DFT (r2SCAN) run on wurtzite HgS(10-10), 14.4 Å film finished: surface energy = 0.2 J/m2
DFT-PBEsol run on SiCO4 [C222_1] finished: volume = 10 Å³/atom
DFT-PBE run on SnGeP4O14 [P1], substitutional Si impurity at the P site (Si_P) (site 3 of 4), 12.5% Si finished: lattice constant a = 5.026 Å, lattice constant b = 6.852 Å, lattice constant c = 8.532 Å, mean distance from the doped site to its 4 nearest neighbours = 1.628 Å, change in volume per atom = 1.899 %
DFT-PBEsol run on K2S3 [Cmc21], (100) surface, 3.6 Å film finished: electron affinity = 2.9 eV
SCAN run on Sb4Se3Te3, Bi substituting for Se (site 3 of 3) in a sheet, 1 in 6 (remark: doubtful) finished: theoretical widest gap near the Fermi level = 0.448 eV
PBE+D4 run on HgZn2S2Se [Imm2] (remark: doubtful) finished: hole mass (harmonic mean over directions) = 0.228 m_e
DFT (r2SCAN) run on lutetium aluminum gallium boride (Lu2AlGaB8) [Amm2] finished: density = 7.420 g/cm³, mean distance to the nearest neighbour = 1.961 Å, lattice constant a = 3.557 Å, lattice constant b = 9.245 Å, lattice constant c = 7.257 Å, mean distance from Al to its 11 nearest neighbours = 2.365 Å
DFT-PBE run on tantalum niobium antimonide (TaNb2Sb) [Ama2] finished: volume = 19 Å³/atom
r2SCAN+D3(BJ) run on In2Ga2STe3 [P3m1], substitutional Pb impurity at the In site (Pb_In) (next to 1 In and 3 Te), 1 in 8 (remark: doubtful: the moment doesn't fit the electron count, so bands are partly filled on this k-mesh) finished: theoretical gap between filled and empty levels = 0.000 eV
DFT (r2SCAN) run on hafnium molybdenum arsenide (HfMoAs4) [Cm], (010) surface plane, 6.7 Å film (remark: doubtful: it includes the strain energy of another functional's geometry) finished: surface energy = 1.5 J/m2
DFT-PBE run on perovskite CaRuO3(100), 11.1 Å film finished: work function = 4.4 eV
PBE+D3(BJ) run on WMoTe4 [Cm] finished: volume = 24 Å³/atom